First-principles data

At the r²SCAN level, AgZnGaS3 (Cm) shows a hydrogenic donor binding energy of 34.2 meV, an orbit radius of a donor electron in the hydrogenic model of 23.3 Å and an ε_static (point-charge screening) of 9.0.
At the r²SCAN+rVV10 level, In2SeS2 (I41md) shows a hydrogenic donor binding energy of 72.4 meV, an orbit radius of a donor electron in the hydrogenic model of 13.3 Å and an ε_static (point-charge screening) of 7.6.